RPBE-D3//r2SCAN+rVV10 gives Hf(NMe2)4 adsorbed on bare wurtzite ZnO(10-10) (molecular adsorption, coverage 0.54 nm⁻²) (remark: not checked against measurements) an adsorption energy, defined as E(adsorbate/surface) − E(surface) − E(free adsorbate) of -3.72 eV.